Computed values

Compound, Case, Method, "min. d(Sn–Sn), intracluster [angstrom]", Shortest distance to a surface O atom [angstrom], net Bader charge of the cluster [e], "m_s of the cluster (Hirshfeld, net) [μ_B]", "Adhesion energy of the cluster to the support, without cluster relaxation energy (positive = attractive) [eV]"
Sn3 adsorbed on clean wurtzite ZnO(10-10), energetically preferred 3D or upright adsorption geometry, r2SCAN+rVV10, 2.65, 2.11, 0.50, 0.0, 2.70